DFT results

initially bare Mo(100), after adsorbing 7.6 F per nm², 0.79 nm² cell by rev-vdW-DF2//r²SCAN+rVV10 (remark: r2SCAN+rVV10 missed its lab check on level shifts; r2SCAN+rVV10's magnetism here may be an artefact) => work function 5.48 eV, change in work function from the unmodified surface 1.12 eV